First-principles data

1. SrNiZn2Ga [P4/mmm]: DFT (r2SCAN) interband contribution to ε$_2$ at 3 eV 14, interband contribution to ε$_2$ at 5 eV 5.2